DFT results

- platinous bromide (#12): rev-vdW-DF2 volume 28 Å³/atom
- Cu4 Ga2 K1 (#166): r²SCAN+rVV10 volume 18 Å³/atom
- manganese(I) fluoride (#63): r²SCAN+U volume 15 Å³/atom
- Cl6 Cs2 Mn1 Na1 (#136): GGA-PBE volume 29 Å³/atom
- Ge2 Ir1 U1 (#71): r²SCAN volume 19 Å³/atom
- Ti4SiC3 (P63/mmc): r²SCAN volume 12 Å³/atom
- Cd1 Cl2 P4 Si4 (#164): r²SCAN+rVV10 volume 22 Å³/atom
- Be3 Eu2 P2 Si1 (#156): r²SCAN volume 18 Å³/atom